[PBEsol] RhNiAs [P4/nmm], (100) surface, 3.6 Å film: mean NN distance = 2.387 Å, film thickness measured between the outermost atomic centers = 2.065 Å, min. internuclear distance = 2.375 Å
[PBEsol] B1 InN, (110) surface, 4.9 Å thin film: mean NN distance = 2.272 Å, film thickness measured between the outermost atomic centers = 3.237 Å, min. internuclear distance = 2.237 Å
[rVV10] WMoO₆ [Pmc2₁], isolated sheet, 2-layer: mean NN distance = 1.791 Å, thickness d from the bottommost to the topmost atom = 13.57 Å, mean interlayer spacing ⟨d⟩ = 7.153 Å
[PBE] karrooite (MgTi₂O₅), (001) surface, 15.2 Å thin film: mean NN distance = 1.868 Å, film thickness measured between the outermost atomic centers = 14.15 Å, min. internuclear distance = 1.685 Å
[PBE+D3(BJ)] ReSSe [P1̄], isolated sheet, 2-layer: mean NN distance = 2.414 Å, thickness d from the bottommost to the topmost atom = 9.954 Å, mean interlayer spacing ⟨d⟩ = 6.163 Å
[PBE] ScNi₂Si₂ [I4/mmm], (100) surface, 7.6 Å thin film: mean NN distance = 2.357 Å, film thickness measured between the outermost atomic centers = 6.088 Å, min. internuclear distance = 2.231 Å
[PBE] Ti₂NbN₃ [Immm], (010) surface, 4.3 Å thin film: mean NN distance = 2.109 Å, film thickness measured between the outermost atomic centers = 2.313 Å, min. internuclear distance = 2.099 Å
[PBEsol] Sn₄As₃ [R3̄m], (101̄1) surface, 10.6 Å thin film: mean NN distance = 2.745 Å, film thickness measured between the outermost atomic centers = 9.840 Å, min. internuclear distance = 2.696 Å
[PBEsol] rock-salt HfN [Fm-3m], (001) surface, 4.5 Å film: mean NN distance = 2.204 Å, film thickness measured between the outermost atomic centers = 2.316 Å, min. internuclear distance = 2.204 Å
[r²SCAN] Hg₃S₂Te [P3m1], (112̄0) surface, 4.4 Å thin film: mean NN distance = 2.531 Å, film thickness measured between the outermost atomic centers = 3.139 Å, min. internuclear distance = 2.475 Å
[PBE] CdIn₄As₄S [R3m], (112̄0) surface, 8.7 Å thin film: mean NN distance = 2.608 Å, film thickness measured between the outermost atomic centers = 7.204 Å, min. internuclear distance = 2.470 Å
[PBE] C49 TiSi₂ [Cmcm], (001) surface, 3.6 Å thin film: mean NN distance = 2.457 Å, film thickness measured between the outermost atomic centers = 2.027 Å, min. internuclear distance = 2.371 Å
[LDA] HfZrO₄ [I4₁/a], (110) surface, 7.1 Å thin film: mean NN distance = 1.997 Å, film thickness measured between the outermost atomic centers = 5.618 Å, min. internuclear distance = 1.975 Å
[PBEsol] Sb, (0001)-oriented film, approximately 15 Å thick, with Bi on the outermost Sb sites: mean NN distance = 2.949 Å, thickness d from the bottommost to the topmost atom = 12.72 Å, dNN between a substituted site and the rest of the film = 2.973 Å
[PBEsol] Ga₄AlP₅ [R3m], (112̄0) surface, 5.8 Å thin film: mean NN distance = 2.336 Å, film thickness measured between the outermost atomic centers = 4.269 Å, min. internuclear distance = 2.315 Å
[PBEsol] TiNbCN [P4/mmm], (110) surface, 4.3 Å thin film: mean NN distance = 2.075 Å, film thickness measured between the outermost atomic centers = 2.289 Å, min. internuclear distance = 2.014 Å
[PBEsol] ZrTa₂C₃ [P2₁/m], (100) surface, 11.1 Å thin film: mean NN distance = 2.154 Å, film thickness measured between the outermost atomic centers = 9.840 Å, min. internuclear distance = 2.065 Å
[PBE] SiGeO4 [Cmmm], (100) surface, 12.3 Å film: mean NN distance = 1.783 Å, film thickness measured between the outermost atomic centers = 11.86 Å, min. internuclear distance = 1.699 Å
[rev-vdW-DF2] SnSi₂C₃ [Imm2], isolated sheet, 1L: mean NN distance = 1.837 Å, thickness d from the bottommost to the topmost atom = 5.817 Å, unit cell dimension a = 2.809 Å, length of lattice vector b = 3.152 Å
[PBEsol] GaSb [I-4m2], (100) surface, 13.6 Å film: mean NN distance = 2.793 Å, film thickness measured between the outermost atomic centers = 11.21 Å, min. internuclear distance = 2.775 Å
[LDA] η2-AlCu, (010) surface, 6.0 Å thin film: mean NN distance = 2.445 Å, film thickness measured between the outermost atomic centers = 4.187 Å, min. internuclear distance = 2.389 Å
[PBE+D3(BJ)] tetragonal BiOI [P4/nmm], sheet, 1 layer: mean NN distance = 2.694 Å, thickness d from the bottommost to the topmost atom = 6.199 Å, unit cell dimension a = 3.993 Å
[PBEsol] Ta₂CrSi₆ [C222], (001) surface, 6.5 Å thin film (remark: doubtful): mean NN distance = 2.498 Å, film thickness measured between the outermost atomic centers = 4.268 Å, min. internuclear distance = 2.483 Å
[PBE+D3(BJ)] skippenite (Bi2Se2Te) [R-3m], sheet, 1 layer: mean NN distance = 2.941 Å, thickness d from the bottommost to the topmost atom = 7.320 Å, unit cell dimension a = 4.200 Å
[PBE] m-ZrO₂, (010) surface, 10.5 Å thin film: mean NN distance = 2.044 Å, film thickness measured between the outermost atomic centers = 9.469 Å, min. internuclear distance = 1.927 Å
[PBEsol] marcasite-type RuP2 [Pnnm], (110) surface, 7.7 Å film: mean NN distance = 2.316 Å, film thickness measured between the outermost atomic centers = 6.385 Å, min. internuclear distance = 2.191 Å
[PBEsol] 2H-CuGaO₂, (112̄0) surface, 5.9 Å thin film: mean NN distance = 1.848 Å, film thickness measured between the outermost atomic centers = 4.617 Å, min. internuclear distance = 1.827 Å
[LDA] Sc2Ni2Sn [P4/mbm], (100) surface, 10.5 Å film: mean NN distance = 2.538 Å, film thickness measured between the outermost atomic centers = 9.005 Å, min. internuclear distance = 2.439 Å
[PBEsol] K₄ZnPAs [R3m], (112̄0) surface, 8.5 Å thin film: mean NN distance = 2.774 Å, film thickness measured between the outermost atomic centers = 5.713 Å, min. internuclear distance = 2.192 Å
[PBE] TiSi2-type TiGe₂, (100) surface, 6.3 Å thin film: mean NN distance = 2.567 Å, film thickness measured between the outermost atomic centers = 5.169 Å, min. internuclear distance = 2.531 Å
[PBEsol] RuRh [P6̄m2], (112̄0) surface, 4.0 Å thin film: mean NN distance = 2.464 Å, film thickness measured between the outermost atomic centers = 2.507 Å, min. internuclear distance = 2.385 Å
[PBE] fluorite CdF₂ [Fm3̄m], (110) surface, 3.9 Å thin film: mean NN distance = 2.255 Å, film thickness measured between the outermost atomic centers = 2.082 Å, min. internuclear distance = 2.255 Å